Simulation summary

crystal	space group	system	theory	remark	result
dissociation of TiClBr⁻ into TiBr and Cl⁻ in the gas phase	-	-	ωB97M-V//ωB97X-D3(BJ)	not checked against measurements; a ground state's spin is unsure; the ion may have a lower form	E_diss at 0 K 2.75 eV
the reaction AlH(acac)* → Al(acac)* + H* on Al/Ir-terminated IrAl(110)	-	acac: acetylacetonate	rev-vdW-DF2	-	breaking Al-H bond distance at the TS 3.02 Å; magnitude of the TS imaginary frequency with the slab atoms held fixed 288 1/cm; net Bader charge on the adsorbate in the activated complex 1.11 e; ZPE correction to the forward barrier -0.08 eV
a shorted capacitor of tetragonal (P4mm) PbTiO3 (001) between SrO-ended SrIrO3(001) electrodes	-	17 cation planes thick, ending in TiO2, cubic perovskite SrIrO3 strained to fit the film, abrupt single-domain model	r²SCAN+rVV10	the same calculation in HSE06 missed its lab check; carriers spilled into the film in r2SCAN+rVV10, so barriers and fields reflect a pinned band edge, not the interface	electron Schottky barrier height with polarization pointing away from the interface 1.42 eV; electron barrier height for polarization directed toward the interface -0.08 eV; hole injection barrier at the electrode from which the polarization points away 0.53 eV; hole barrier height for polarization directed toward the interface 2.03 eV
NiCp2 adsorbed on Si(100)-(2×1), with one OH and one H on each dimer, and every OH on the same side of the row	-	coverage 0.85 per nm², reacted: 2 of its C on 1 Si, inserted into a surface bond, and in the adsorbate 2 Ni-C bonds opened, and in the surface 1 Si-Si bond opened	ωB97M-V//r²SCAN+rVV10	not checked against measurements; other products may be lower	reactive chemisorption energy, gas-phase reference (negative = exothermic) -0.57 eV
AlMe2Cl adsorbed on bare W(110)	-	coverage 0.88 per nm², intact	vdW-DF2	the same calculation in r2SCAN+rVV10 missed its lab check; counts from the monomer, though the vapour can be largely dimers; at best metastable, as a reacted form is lower in r2SCAN+rVV10	ΔE_ads (negative means binding) -1.17 eV
gaseous COF2	-	name: carbonyl fluoride	binary-encounter-Bethe (BEB) theory on Hartree-Fock orbitals with an ωB97M-V threshold	not checked against measurements	total electron ionization cross section at 15 eV 0.0590 Å²; total electron ionization cross section at 20 eV 0.411 Å²; total electron ionization cross section at 30 eV 1.65 Å²; total electron ionization cross section at 50 eV 3.26 Å²; total electron ionization cross section at 70 eV 4.01 Å²; total electron ionization cross section at 100 eV 4.41 Å²
clean GaN(10-10) (ε∥ = +3.0%)	-	neutral Si atom on Ga's site, 1.40 nm² cell	RPBE//r²SCAN+rVV10	r2SCAN+rVV10 missed its lab check; may include the trapping of the dopant's carrier	surface segregation energy from the 6th atomic layer, negative if favorable 0.09 eV; energy change on moving the atom from the sixth layer to the second layer -0.74 eV; E(layer 3) − E(layer 6) 0.06 eV; E_seg, 6th → 4th layer (negative if favorable) -0.19 eV
rutile SnO2	P42/mnm	vacancy of Sn, charge -2, spin 1, about Ci symmetry, nucleus: Sn with 6 O at 2.06 to 2.08 Å, 3.57 Å from the atom with the most spin, mean of 2 alike	HSE06	this charge is never the stable one; the isotropic part lacks core polarization	smallest-magnitude principal value of the ¹¹⁹Sn hyperfine tensor 10.7 MHz; intermediate-magnitude principal value of the ¹¹⁹Sn hyperfine tensor 11.7 MHz; tin-119 hyperfine tensor eigenvalue with the largest absolute value 12.2 MHz
Pca2₁ ZrO2 with 3.12% Ba on cation sites, compensated by vacancies on 1.56% of O sites	-	(001) film at 0% biaxial strain, one quasi-random Zr31BaO63 cell, uniform polarization reversal with oxygen crossing the cation planes, through Pbcm	HSE06 on r²SCAN+rVV10 geometries	-	calculated band gap Eg (at the transition state) 4.90 eV
oxygen vacancy in amorphous indium–gallium–zinc oxide (In:Ga:Zn atomic ratio 1:1:4)	-	156-atom sample no. 5	HSE06 (relaxed in HSE06)	a learned potential made the glass; not checked against measurements; the RPA puts such levels lower in energy; corrected for the glass's own relaxation	energy of the conduction band minimum relative to the (+2/0) transition level, between each charge state's most favourable site -0.09 eV
aqueous cleavage of the Si-Si bond of Si(SiH3)(CH3)(OH)-SiH3 (a cluster model of silicon with carbon) by F⁻	-	3 further explicit waters, etchant at 1 mol/L, associative path	ωB97M-V/C-PCM//B3LYP-D4	this method missed its lab check; the change with temperature is unreliable	log10(k_Eyring/s⁻¹) per bond at 80 °C with 1 mol/L etchant 4.1
Si–O bond cleavage by aqueous NH2O⁻ in the low-k organosilicate cluster model Si(OSiH3)2(CH3)-OSiH3	-	3 further explicit waters, etchant at 1 mol/L, associative path	r²SCAN-D4/SMD//B3LYP-D4	this method missed its lab check	free energy of activation ΔG_act (25 °C, max. rise from reactants or any prior minimum) 47.8 kJ/mol; log10(k_Eyring/s⁻¹) per bond at 25 °C with 1 mol/L etchant 4.4